Computed values

Q: What does r2SCAN+rVV10 give for a neutral Ni monovacancy (next to 8 Cu and 4 Ni) in Ni3Cu4 in I4/mmm, no. 139 (35 atoms/cell)?
A: The N(E) within ~0.4 eV of E_F is 0.703 states/eV per atom, the spin polarization near the Fermi level is -44.76 %, the net spin magnetisation per cell is 6.963 Bohr magnetons and the largest local magnetic moment (spin contribution) is 0.678 Bohr magnetons.